{"compound": "BaSrTi2O6", "space_group": "Pm", "system": "+2.25% uniaxial strain along [010], other dimensions held", "method": "PBE", "remark": "doubtful: the cells may differ in a second way, such as a distortion that only some of them made, so their differences needn't come from the stated change", "mean electron effective mass [m_e]": 0.62}
{"compound": "trigonal Au3AgIn", "space_group": "P3m1", "method": "LDA", "density of states within about 0.2 eV of the Fermi level [states/eV per atom]": 0.322, "shear modulus (Hill average) [GPa]": 12.37, "Young's modulus (Hill average) [GPa]": 35.96, "elastic constant C11 [GPa]": 149.1, "elastic constant C12 [GPa]": 134.4, "elastic constant C13 [GPa]": 97.57}